DFT results

At the ωB97M-V//r²SCAN+rVV10 level, atomic Br adsorbed on Si(111), with one H on each top Si atom (coverage 0.87 per nm²) (remark: not checked against measurements) shows an adsorption energy (negative if bound) of -0.74 eV and an adsorption energy (against half a free Br2 molecule) of 0.28 eV. According to rev-vdW-DF2, AlF adsorbed on the Rh (100) facet has a shortest bond from adsorbate Al to surface Rh of 2.55 Å and a Al-F bond length within the adsorbate of 1.66 Å. According to r²SCAN molecular dynamics, a PKA on the Ga sublattice of gallium(III) nitride (P63mc) (wurtzite, PKA coordinated by 4 N, 192-atom box at 0 K, initial velocity along [-0.7 1 -0.3 0.12], 50° from the closest bond, line of flight 0.8 Å from the Ga atom 3.1 Å in front, single 35.7 eV event) has a number of vacant Ga sites left of 1, a number of vacant N sites left of 0.00, a number of atoms left out of place (interstitial, shifted or on another element's site) of 2, a number of atoms that took a like atom's site of 0.00 and a final distance of the struck atom from its site of 3.9 Å. According to HSE06, the N_{O}-N_{O} complex in θ-aluminium oxide (C2/m) (charge -1, spin 1/2, on the O site with 3 Al at a mean 1.79 Å and the O site with 3 Al at a mean 1.79 Å, about C2h symmetry, nucleus: O with 3 Al at 1.75 to 1.87 Å, 3.04 Å from the atom with the most spin, mean of 2 alike) (remark: this charge is never the stable one) has a principal ¹⁷O hyperfine value (smallest in size) of -0.94 MHz, a principal ¹⁷O hyperfine value (middle in size) of -0.96 MHz, a principal ¹⁷O hyperfine value (largest in size) of -5.69 MHz and a core-polarization part of the isotropic ¹⁷O hyperfine coupling of 1.12 MHz. At the LDA on PBEsol geometries level, anti-site disordering in cobalt monoaluminide (Pm-3m) (S = 0.00, where S = 1 is full order and S = 0 a random alloy, magnetic moments started ferromagnetic) (remark: the lattice partly rebuilt itself on relaxing; a cell changed shape, which a film might not allow) shows a mean size of an atom's magnetic moment of 0.19 μB and a largest size of an atom's magnetic moment of 1.24 μB. At the HSE06 on r²SCAN geometries level, an O atom (bonded to 2 In and 1 Ga; 3.87 Å from the defect) at an O vacancy (charge 0; the missing O was bonded to 4 In; nearest metals In at 1.7 Å, In at 1.9 Å, In at 2.3 Å, In at 2.4 Å and Ga at 3.5 Å) in amorphous In-Ga oxide (In:Ga = 2:1) (remark: such values missed their lab check; a learned potential made the glass; it may ionize in a larger cell) shows a quadrupole coupling C_Q of ¹⁷O of 5.76 MHz. At the r2SCAN level, an O atom (bonded to 2 Ga and 1 Zn; 3.50 Å from the defect) at an O vacancy holding one H (charge -1; as H on metal; the missing O was bonded to 3 Ga and 1 Zn; nearest metals Ga at 1.5 Å, Ga at 1.8 Å, Zn at 2.2 Å, Ga at 2.4 Å and Zn at 3.4 Å) in non-crystalline In–Ga–Zn oxide with [In]:[Ga]:[Zn] = 1:4:1 (remark: not checked against measurements; a learned potential made the glass; it may ionize in a larger cell; metals trap two of the electrons, and in HSE06 such forms are almost never as stable as charge +1; without the cell's charged background, about 0.2 eV higher per unit of positive charge; with the core hole its sign may differ) shows an initial-state O 1s binding-energy shift (relative to its element's mean in the defect-free film) of -0.61 eV and an initial-state O 1s binding-energy shift (relative to the same atom without the defect) of -0.01 eV. According to collision-limit rate theory on ωB97M-V//ωB97X-D3(BJ), the gas-phase ligand exchange Ir(cod)Cp + AlCl3 → Ir(cod)Cl + AlCpCl2 (cod: 1,5-cyclooctadiene) (remark: not checked against measurements; no saddle was found, and the real rate may be far lower; one step's saddle wasn't found in DFT) has a log10 of an upper bound on the rate constant in cm³ molecule⁻¹ s⁻¹ (100 °C, high-pressure limit) of -30.4, a log10 of an upper bound on the rate constant in cm³ molecule⁻¹ s⁻¹ (200 °C, high-pressure limit) of -25.6, a log10 of an upper bound on the rate constant in cm³ molecule⁻¹ s⁻¹ (300 °C, high-pressure limit) of -22.5 and a log10 of an upper bound on the rate constant in cm³ molecule⁻¹ s⁻¹ (400 °C, high-pressure limit) of -20.3. At the HSE06 level, the Si_{B}-V_{B} complex in boron nitride (F-43m) (charge +1, spin 3/2, about Cs symmetry, nucleus: N with 2 B at 1.52 Å and 1 Si at 1.65 Å, 2.6 Å from the atom with the most spin) shows a net p spin on the atom (in its PAW sphere) of 0.222 electrons. According to r2SCAN, CdSe (F-43m) (in tension along [111], other stresses relaxed) has a transverse strain (perpendicular to the load and to [1-10], at 1% tensile strain) of -0.3 %, a transverse strain (perpendicular to the load and to [1-10], at 2.5% tensile strain) of -0.8 %, a transverse strain (perpendicular to the load and to [1-10], at 5% tensile strain) of -1.5 %, a transverse strain (perpendicular to the load and to [1-10], at 7.5% tensile strain) of -2.1 %, a transverse strain (perpendicular to the load and to [1-10], at 10% tensile strain) of -2.7 % and a transverse strain (perpendicular to the load and to [1-10], at 12.5% tensile strain) of -3.2 %. According to rev-vdW-DF2, an ordered monolayer of the carboxylic acid C13H26O2 (R-COOH → RCOO* + ½ H2, R = dodecyl) on bare Pt(111) (5 molecules per nm², 1 per cell) (remark: not checked against measurements) has a reaction energy per molecule (from the uncoated surface and the gas, negative if favourable) of -1.15 eV, a reaction energy per area (from the uncoated surface and the gas, negative if favourable) of -5.7 eV/nm² and a work function of the uncoated surface of 5.98 eV. At the r2SCAN level, a free-standing 0.92 nm thick (100) film of Mo3Si (Pm-3n) (7 atomic layers, both faces Mo/Si-terminated, 300 K, current along the more conductive in-plane <100> axis) (remark: not checked against measurements) shows a ballistic conductance per width of 8.51 G₀/nm, a ballistic conductance per cross-sectional area of 0.719 ×10¹⁵ S/m², a ratio to the bulk's ballistic conductance per area of 0.871 and a ratio to the bulk's conductivity (at the same constant relaxation time) of 0.581. According to RPBE//rev-vdW-DF2, the surface reaction Al(CH3)I2* → Al(CH3)I* + I* over η2-CuAl(001) (Al/Cu termination, b < c < a setting) (remark: the saddle has no imaginary mode on a rigid slab) has an activation barrier from the adsorbed reactant of 0.35 eV and an energy of the transition state relative to the gas-phase reactant of -0.94 eV. At the HSE06 level, the Ga_{Mg}-Li_{Mg} complex in magnesia (charge +1, spin 1/2, about Cs symmetry, nucleus: Ga with 6 O at 1.99 to 2.06 Å, part of the defect, 3.61 Å from the atom with the most spin) (remark: HSE06, which gave the structure, may spread the hole too far; the isotropic part lacks core polarization) shows an isotropic ⁶⁹Ga hyperfine coupling a of -4.16 MHz and an axial ⁶⁹Ga hyperfine coupling b (A∥ = a + 2b) of 0.34 MHz. At the r²SCAN on HSE06 geometries level, Rh_{C} in diamond (carbon) (charge 0, spin 1/2, about C3v symmetry, nucleus: C with 3 C at 1.48 to 1.52 Å and 1 Rh at 1.83 Å, 3.09 Å from the atom with the most spin, mean of 3 alike) (remark: in a test radical the isotropic part was over 25% off the all-electron value) shows an isotropic ¹³C hyperfine coupling a of 1.59 MHz and an axial ¹³C hyperfine coupling b (A∥ = a + 2b) of 2.99 MHz. At the HSE06 level, an O vacancy in the interfacial region of orthorhombic HfO2(100) on amorphous Al2O3 (4.6 Å from interface 2 on the orthorhombic HfO2 side, site coordinated by 3 Hf) (remark: one site in one model; this method missed its lab check) shows a vertical level above valence band of orthorhombic HfO2 (charge +2 to +1) of 4.82 eV, a relaxation energy after the vertical transition (charge +2 to +1) of 1.21 eV, a vertical level above valence band of orthorhombic HfO2 (charge +1 to +2) of 2.38 eV, a relaxation energy after the vertical transition (charge +1 to +2) of 1.24 eV and a mass-weighted displacement ΔQ between the charge states (+2/+1) of 4.5 amu^½ Å. At the DD-PBE0 on HSE06 geometries level, the Mg_{Zr}-Si_{Zr} complex in baddeleyite (zirconium oxide) (charge -1, spin 1/2, about C1 symmetry, nucleus: Zr with 7 O at 2.09 to 2.19 Å, 2.09 Å from the atom with the most spin) (remark: this charge is never the stable one; the isotropic part lacks core polarization) shows an axial ⁹¹Zr hyperfine coupling b (A∥ = a + 2b) of 0.47 MHz. At the r2SCAN level, Sc_{Cd} in zinc-blende cadmium(II) sulfide (F-43m) shows a Bader charge of the Sc atom (defect charge +1) of 1.87 e. At the optB88-vdW//rev-vdW-DF2 level, the reaction chd* → cyclo[CH2CHCHCHCHCH]* + H* on Si/Ti-terminated C54-TiSi2(131) (axes a < b < c) (chd: 1,3-cyclohexadiene) (remark: the same calculation in rev-vdW-DF2 missed its lab check) shows an activation barrier from the adsorbed reactant of 0.58 eV and an energy of the transition state relative to the gas-phase reactant of -1.21 eV. At the HSE06 on r²SCAN geometries level, an O atom (bonded to 1 Ga and 2 Zn; 3.48 Å from the defect) at interstitial H (charge +1; as a hydroxyl; nearest metals Ga at 2.3 Å, Zn at 2.4 Å, Zn at 2.5 Å, Zn at 2.5 Å and Ga at 2.9 Å) in a-InGaZnO4 at a low density of 5.53 g/cm³ (remark: such values missed their lab check; a learned potential made the glass) shows a quadrupole coupling C_Q of ¹⁷O of 5.61 MHz. According to LAK on r²SCAN+rVV10 geometries, substitutionally doped 2H-WSe2 (P63/mmc, S on Se, site fraction 6.25%, N_S = 2.0×10²¹ cm⁻³) (non-SOC calculation, bulk layered phase, ordered array of charge-neutral dopants, undoped lattice constants from r2SCAN+rVV10) (remark: the same calculation in HSE06 missed its lab check) has a calculated change in the band gap on doping (between the host-like band edges) of -0.003 eV. At the r²SCAN on HSE06 geometries level, the C_{O}-Lu_{Hf} complex in monoclinic hafnium dioxide (charge 0, spin 1/2, on the O site with 3 Hf at a mean 2.08 Å, about C1 symmetry, nucleus: O with 1 C at 1.47 Å and 3 Hf at 2.21 to 2.22 Å, 1.47 Å from the atom with the most spin) (remark: in a test radical the isotropic part was over 25% off the all-electron value) shows an isotropic ¹⁷O hyperfine coupling a of -20.6 MHz and an axial ¹⁷O hyperfine coupling b (A∥ = a + 2b) of -10.6 MHz. At the PBE0-D3(BJ)//ωB97X-D3(BJ) level, the reaction MoF5(NiPr2)(g) + e⁻ → MoF5⁻(g) + NiPr2(g) (remark: not checked against measurements) shows a thermochemical threshold energy at 0 K of -1.28 eV. At the r2SCAN level, an O atom (bonded to 1 Ga and 2 Zn; 1.73 Å from the defect) at interstitial H (charge +1; as a hydroxyl; nearest metals Ga at 2.4 Å, Ga at 2.5 Å, Zn at 2.8 Å, Zn at 2.8 Å and Ga at 3.0 Å) in amorphous Ga-Zn-O with Ga:Zn = 1:1 (remark: not checked against measurements; a learned potential made the glass; without the cell's charged background, about 0.2 eV higher per unit of positive charge; with the core hole its sign may differ) shows an initial-state O 1s binding-energy shift (relative to its element's mean in the defect-free film) of 0.11 eV and an initial-state O 1s binding-energy shift (relative to the same atom without the defect) of 0.67 eV.